Computed values

According to GGA-PBEsol, MgCdZn3S5 in R3m (remark: without LO-TO splitting) has a top zone-centre optical mode of 392 cm-1.

At the r2SCAN+D3(BJ) level, monoclinic Sb3InSe2S2Te2 in Cm, No. 8 shows a harmonic mean of the directional hole effective masses of 0.283 m_0.